Within r2SCAN meta-GGA, MgO<sub>3</sub>Pt (R3c, no. 161) is found to have a calculated density of 8.46 g/cm³, a decomposition energy (negative if stable) of 21 meV atom⁻¹ and an atomisation energy per atom of 4.76 eV atom⁻¹.
Measurements on NiZr2 (I4/mcm) find a density of 7.234 g/cm³ (single crystal, 293 K). Within r2SCAN meta-GGA, big-cube NiZr<sub>2</sub> is found to have a calculated density of 7.08 g/cm³, an atomisation energy per atom of 5.56 eV atom⁻¹ and a DOS(E<sub>F</sub>) of 1.354 per eV per atom.